According to PBEsol, an Ir substitutional on Pt in GePt₂SiTi₂ (P-4m2) (1-in-8 replacement) has a theoretical largest energy gap near the Fermi level of 0.822 eV and a theoretical ε(lowest unoccupied) − ε(highest occupied) of 0.000 eV.
According to PBE, a Nb substitutional on Ta in S₄TaW (P-6m2) (1-in-4 replacement) (remark: doubtful: it includes the strain energy of another functional's geometry) has a ΔE_sub of 0.07 eV.